Simulation summary

Se2TaTe2Ti [#6] by DFT-PBE → volume 27 Å3/atom